[MACE-MPA-0 (machine-learned potential)] Al3AgCo2 [#123]: bulk modulus B_0 = 151 GPa
[PET-MAD-S 1.6 (machine-learned potential)] Ga2ZnIr3 [#123]: bulk modulus B_0 = 214 GPa
[MACE-MPA-0 (machine-learned potential)] ZnHg3S4 [#8]: bulk modulus B_0 = 52 GPa
[DFT-PBEsol] Ti3Nb2C4 [C2/m]: bulk modulus B_0 = 228 GPa
[PET-OMat-S (machine-learned potential)] AgTiZr [#129]: bulk modulus B_0 = 98 GPa
[MACE-MPA-0 (machine-learned potential)] SrLa4Te5 [I4/mmm]: bulk modulus B_0 = 50 GPa
[DFT-PBEsol] Ir8W [#139]: bulk modulus B_0 = 380 GPa
[EAM (force field)] CoNiCu [P4/nmm]: bulk modulus B_0 = 147 GPa